{"formula": "LuScTe2BrCl", "sg": "Pmm2", "case": "+1.5% biaxial strain in the (001) plane", "xc": "r²SCAN+D3(BJ)", "calculated smallest direct gap [eV]": 1.300}
{"formula": "Ga₂SeI₄", "sg": "I4/mmm", "xc": "DFT-LDA", "calculated smallest direct gap [eV]": 0.901}
{"formula": "Ag₄ZrTe₃S", "sg": "Cm", "xc": "HSE06 hybrid DFT", "calculated smallest direct gap [eV]": 2.473}
{"formula": "Li₂O", "sg": "Fm3̄m", "case": "under +4.5% shear between [001] and [110]", "xc": "HSE06 hybrid DFT", "calculated smallest direct gap [eV]": 7.083}
{"formula": "AgCuIn₂Te₄", "sg": "I4̄", "case": "at 4 GPa", "xc": "r2SCAN meta-GGA", "calculated smallest direct gap [eV]": 0.660}
{"formula": "Ga₂NP", "sg": "Pmc2₁", "xc": "M06-HF", "calculated smallest direct gap [eV]": 6.332}
{"formula": "Zr₂TiPt₃GeSi₂", "sg": "Imm2", "case": "under +0.75% shear between [010] and [001]", "xc": "DFT (PBEsol)", "calculated smallest direct gap [eV]": 1.425}
{"formula": "SiSn", "sg": "P-6m2", "case": "at 3 GPa", "xc": "MS2", "calculated smallest direct gap [eV]": 0.681}